Computed values

BaSrPdAl (R3m), (11-20) slab, slab thickness = 11.0 Å; HSE03; computed band gap: 0.0 eV
CaC₄O₄ (I4₁/amd), (110) slab, slab thickness = 7.3 Å; DFT-PBEsol; computed band gap: 3.2 eV